{"formula": "KAgBr6", "sg": "P-1, no. 2", "xc": "r²SCAN+rVV10", "mean Bader atomic volume of potassium [Å³]": 21.4, "mean Bader atomic volume of silver [Å³]": 24.9, "mean Bader atomic volume of bromine [Å³]": 35.3}
{"formula": "CmBrCl2", "sg": "Pm, no. 6", "xc": "r²SCAN+rVV10", "spacing between the uppermost valence band and the next one of like spin [eV]": 0.01}
{"formula": "Na2MgGeBr6", "sg": "R3, no. 146", "xc": "r²SCAN+rVV10 shifted to the HSE06 gap", "energy at which direct absorption first reaches 1 per micrometre [eV]": 4.13, "computed onset–gap separation (E_onset − E_gap) [eV]": 0.19, "energy at which direct absorption first reaches 10 per micrometre [eV]": 4.17, "absorption coefficient at 589 nm from direct transitions [per μm]": 0.00, "theoretical maximum power conversion efficiency of a 0.5 μm thick solar cell from direct absorption [%]": 0.0}
{"formula": "Ca4Mn2Al2O11", "sg": "Fmmm, no. 69", "xc": "r²SCAN+U", "ΔE_hull [meV/atom]": 43, "theoretical density [g/cm^3]": 4.02}
{"formula": "NiS2", "sg": "R-3m", "xc": "r²SCAN+rVV10", "DOS at EF [per eV per atom]": 0.23}
{"formula": "Mg6Au5Ge", "sg": "Cmmm, no. 65", "xc": "DFT (r2SCAN)", "unscreened free-electron (Drude) plasma energy [eV]": 6.80, "minimum unscreened ħω_p over polarizations [eV]": 6.41, "lowest plasmon energy [eV]": 10.09, "localised surface plasmon Q factor (−ε1/ε2) for 633 nm light": 2.2, "total solar absorptance of an opaque surface [%]": 14, "light transmittance τv of a 10 nm layer [%]": 24}
{"formula": "Sr2BiAlO6", "sg": "Fm-3m, no. 225", "xc": "DFT (r2SCAN)", "energy separation ΔE to the next valence band [eV]": 0.00}
{"formula": "MnGa2I2Br6", "sg": "C2/m, no. 12", "xc": "r²SCAN+U+rVV10 shifted to the HSE06 gap", "long-wavelength limit of the optical refractive index n∞": 1.92, "clamped-ion dielectric permittivity ε(∞)": 3.70, "index of refraction at 589 nm": 1.98, "Δn (long-wavelength limit)": 0.153, "birefringence at 589 nm": 0.181, "Vd": 23}
{"formula": "Sc5Au4Sn", "sg": "P4/mmm, no. 123", "xc": "DFT (r2SCAN)", "3d-projected electron count per Sc site in the occupied bands": 1.9, "barycentre of the filled part of the Sc 3d band referenced to the Fermi energy [eV]": -2.36, "5d-projected electron count per Au site in the occupied bands": 9.6, "barycentre of the filled part of the Au 5d band referenced to the Fermi energy [eV]": -5.25, "5s-projected electron count per Sn site in the occupied bands": 1.5, "barycentre of the filled part of the Sn 5s band referenced to the Fermi energy [eV]": -7.87}
{"formula": "RbNa5Te3", "sg": "Cmcm, no. 63", "xc": "r²SCAN+rVV10", "computed direct band gap with SOC [eV]": 2.25}
{"formula": "Cs2Sr2(CO3)3", "sg": "I213, no. 199", "xc": "r²SCAN shifted to the HSE06 gap", "energy at which direct absorption first reaches 10 per micrometre [eV]": 7.81, "absorption coefficient at 589 nm from direct transitions [per μm]": 0.00, "theoretical maximum power conversion efficiency of a 0.5 μm thick solar cell from direct absorption [%]": 0.0}
{"formula": "MnFeNiSn", "sg": "F-43m", "xc": "DFT (r2SCAN)", "E_f [eV/atom]": -0.1}